We ran DFT-PBEsol on BaPbTaNbO6 [I4/mmm] and found that its volume per atom is 13.4 Å3/atom.